Crystal  Symmetry  Method  Remark  Computed electronic band gap [eV]  experiment
GaP (gallium phosphide)  -  DFT (r2SCAN)  -  1.8  band gap = 2.24 eV (p-type)
CrGeS2  R-3m  HSE12s  not the ground state  0.0  -
Ca3MgTe4  #215  evGW0@r2SCAN  -  4.3  -
CdGeO4SnZn  #6  DFT (PBEsol)  -  0.5  -